Computed values

With HSE06 on r2SCAN geometries, we obtain for the 4H polytype of SiC (P6₃mc) in which magnesium occupies 1.56% of the silicon sites (7.6×10²⁰ dopants per cm³) (neutral dopant in a periodic supercell, quasi-cubic site with 4 C neighbors, undoped r2SCAN lattice parameters, 3m site symmetry, without SOC) (remark: not checked against measurements; another form is close in energy, and other methods may prefer it) a CBM weight on Mg of 0.3 % and a minority-minus-majority spin splitting of the conduction band minimum (CBM) of 0.004 eV.